First-principles data

## fcc Ba, cell and coordinates from the r²SCAN meta-GGA
r2SCAN meta-GGA results
remark: the lattice has imaginary phonons at 295 K in one or more functionals
ballistic conductance per area (across the (001) plane): 0.198 ×10¹⁵ S/m²
ballistic conductance per area (across the (110) plane): 0.199 ×10¹⁵ S/m²
ballistic conductance per area (across the (111) plane): 0.188 ×10¹⁵ S/m²